DFT results

At the vdW-DF-cx level, Nb5RuGe2 [P-4m2] (remark: doubtful: it includes the strain energy of another functional's geometry) shows an energy of formation of -0.40 eV/atom.

At the SevenNet-l3i5 (machine-learned potential) level, tetragonal RuCoCaSiGe [P4mm] (2/2 superlattice) shows an energy of formation of -0.58 eV/atom.